Simulation summary

SnHfSi2O8 [P2/m, No. 10], Pm ordered phase, 67% dissimilar pairs by WC (remark: doubtful: it includes the strain energy of another functional's geometry) -> energy relative to the Pm order with 22% unlike pairs 3.557 meV/atom